DFT results

Task: estimate the r²SCAN result for Pd2HfF8 (C2/m).
Answer: Hf–F nearest-neighbor distance 1.99 angstrom and Pd–F nearest-neighbor distance 2.15 angstrom

Q: What does r²SCAN+rVV10 give for Sc2CsBr6 (#12)?
A: The Sc–Br nearest-neighbor distance is 2.66 angstrom and the Cs–Br nearest-neighbor distance is 3.54 angstrom.

Q: What does r²SCAN+rVV10 give for C20H20Cl4CuN14 (#2)?
A: The N–H nearest-neighbor distance is 1.02 angstrom, the C–H nearest-neighbor distance is 1.08 angstrom, the C–N nearest-neighbor distance is 1.15 angstrom, the nearest-neighbour N–N distance is 1.30 angstrom, the C–Cl nearest-neighbor distance is 1.71 angstrom and the Cu–N nearest-neighbor distance is 1.98 angstrom.

Task: estimate the r²SCAN result for SnGa3Ni4Y2 (#115).
Answer: Ni–Ga nearest-neighbor distance 2.33 angstrom, Ni–Sn nearest-neighbor distance 2.50 angstrom and Y–Ni nearest-neighbor distance 3.13 angstrom

Task: estimate the r²SCAN result for Al3AuNiCoZr3 (#174).
Answer: Ni–Al nearest-neighbor distance 2.45 angstrom, Zr–Co nearest-neighbor distance 2.64 angstrom and Au–Al nearest-neighbor distance 2.70 angstrom

Q: What does r²SCAN+U give for Mn2SrF6 (#12)?
A: The Mn–F nearest-neighbor distance is 2.05 angstrom and the Sr–F nearest-neighbor distance is 2.44 angstrom.

Task: estimate the r²SCAN result for Cu4NaSb2 (#166).
Answer: nearest-neighbour Cu–Cu distance 2.52 angstrom, Cu–Sb nearest-neighbor distance 2.58 angstrom and Na–Sb nearest-neighbor distance 3.27 angstrom

Task: estimate the r²SCAN result for IrMn4V5 (#123).
Answer: V–Mn nearest-neighbor distance 2.57 angstrom and V–Ir nearest-neighbor distance 2.65 angstrom

Task: estimate the r²SCAN+rVV10 result for Nd2LaCs3Se6 (#12).
Answer: Nd–Se nearest-neighbor distance 2.98 angstrom, La–Se nearest-neighbor distance 3.02 angstrom and Cs–Se nearest-neighbor distance 3.58 angstrom

Q: What does r²SCAN give for cubic perovskite potassium tantalum oxide?
A: The Ta–O nearest-neighbor distance is 2.00 angstrom and the K–O nearest-neighbor distance is 2.82 angstrom.

Task: estimate the r²SCAN result for InAgMgCa (#216).
Answer: Ca–Ag nearest-neighbor distance 3.11 angstrom, Ca–In nearest-neighbor distance 3.11 angstrom and Mg–Ag nearest-neighbor distance 3.11 angstrom

Task: estimate the r²SCAN+rVV10 result for C26H28CoN2O10 (#2).
Answer: H–O nearest-neighbor distance 0.98 angstrom, H–C nearest-neighbor distance 1.08 angstrom, C–O nearest-neighbor distance 1.26 angstrom, N–C nearest-neighbor distance 1.34 angstrom, nearest-neighbour C–C distance 1.38 angstrom and N–Co nearest-neighbor distance 2.09 angstrom

Task: estimate the r²SCAN result for PtPd8Ge2 (#12).
Answer: Pd–Ge nearest-neighbor distance 2.43 angstrom and Pd–Pt nearest-neighbor distance 2.65 angstrom

Q: What does r²SCAN give for LuKCs2F6 (#87)?
A: The Lu–F nearest-neighbor distance is 2.13 angstrom, the K–F nearest-neighbor distance is 2.57 angstrom and the Cs–F nearest-neighbor distance is 3.16 angstrom.

Task: estimate the r²SCAN result for InLa2Ge (#11).
Answer: In–Ge nearest-neighbor distance 2.81 angstrom and La–Ge nearest-neighbor distance 3.22 angstrom

Task: estimate the r²SCAN+rVV10 result for GaY5Te4 (#87).
Answer: Y–Ga nearest-neighbor distance 2.84 angstrom and Y–Te nearest-neighbor distance 3.06 angstrom

Task: estimate the r²SCAN+rVV10 result for C15H15ClN4O4 (#2).
Answer: H–O nearest-neighbor distance 1.00 angstrom, C–H nearest-neighbor distance 1.08 angstrom, O–N nearest-neighbor distance 1.23 angstrom, C–O nearest-neighbor distance 1.24 angstrom, nearest-neighbour N–N distance 1.27 angstrom and C–N nearest-neighbor distance 1.33 angstrom

Task: estimate the r²SCAN+rVV10 result for CsTe4 (#14).
Answer: nearest-neighbour Te–Te distance 2.76 angstrom and Cs–Te nearest-neighbor distance 3.85 angstrom

Q: What does r²SCAN give for GaRhCoHf (#216)?
A: The Co–Ga nearest-neighbor distance is 2.67 angstrom, the Hf–Co nearest-neighbor distance is 2.67 angstrom and the Rh–Ga nearest-neighbor distance is 2.67 angstrom.

Task: estimate the r²SCAN result for Rh6ScY5 (#65).
Answer: Sc–Rh nearest-neighbor distance 2.87 angstrom and Y–Rh nearest-neighbor distance 2.87 angstrom

Q: What does r²SCAN+rVV10 give for PtRb2P2 (#63)?
A: The nearest-neighbour P–P distance is 2.18 angstrom, the Pt–P nearest-neighbor distance is 2.40 angstrom, the Rb–Pt nearest-neighbor distance is 3.38 angstrom and the Rb–P nearest-neighbor distance is 3.40 angstrom.

Task: estimate the r²SCAN result for CuNaC2 (#123).
Answer: nearest-neighbour C–C distance 1.24 angstrom, Cu–C nearest-neighbor distance 1.83 angstrom and Na–C nearest-neighbor distance 2.71 angstrom

Task: estimate the r²SCAN result for MnAgTe2 (#166).
Answer: Mn–Te nearest-neighbor distance 2.84 angstrom and Ag–Te nearest-neighbor distance 2.98 angstrom

Task: estimate the r²SCAN+rVV10 result for Sr3US6 (R-3c).
Answer: U–S nearest-neighbor distance 2.54 angstrom and Sr–S nearest-neighbor distance 3.03 angstrom

Task: estimate the r²SCAN result for MnLuGe2 (#65).
Answer: nearest-neighbour Ge–Ge distance 2.46 angstrom, Mn–Ge nearest-neighbor distance 2.53 angstrom and Lu–Ge nearest-neighbor distance 2.81 angstrom

Q: What does r²SCAN give for AlIn2AuBa (#107)?
A: The Au–Al nearest-neighbor distance is 2.53 angstrom, the Au–In nearest-neighbor distance is 2.88 angstrom and the Ba–Al nearest-neighbor distance is 3.56 angstrom.

Task: estimate the r²SCAN result for Cr2Sc2Ge2C (#12).
Answer: Cr–C nearest-neighbor distance 1.89 angstrom, Sc–C nearest-neighbor distance 2.44 angstrom and Cr–Ge nearest-neighbor distance 2.45 angstrom

Q: What does r²SCAN give for Ti4Mo2Zn3C3 (C2/c)?
A: The Mo–C nearest-neighbor distance is 2.03 angstrom, the Ti–C nearest-neighbor distance is 2.09 angstrom and the nearest-neighbour Zn–Zn distance is 2.71 angstrom.

Q: What does r²SCAN+rVV10 give for PuPb2Cl8 (#12)?
A: The Pu–Cl nearest-neighbor distance is 2.54 angstrom and the Pb–Cl nearest-neighbor distance is 2.76 angstrom.

Task: estimate the r²SCAN result for Ca2MgRh2In3 (Cm).
Answer: Mg–Rh nearest-neighbor distance 2.73 angstrom, Rh–In nearest-neighbor distance 2.73 angstrom and Ca–Rh nearest-neighbor distance 2.93 angstrom

Task: estimate the r²SCAN result for MoNbRbO6 (#143).
Answer: Mo–O nearest-neighbor distance 1.81 angstrom, Nb–O nearest-neighbor distance 1.87 angstrom and Rb–O nearest-neighbor distance 2.89 angstrom

Task: estimate the r²SCAN+U result for AgCdMnCl6 (P-31c).
Answer: Mn–Cl nearest-neighbor distance 2.46 angstrom, Cd–Cl nearest-neighbor distance 2.63 angstrom and Ag–Cl nearest-neighbor distance 2.68 angstrom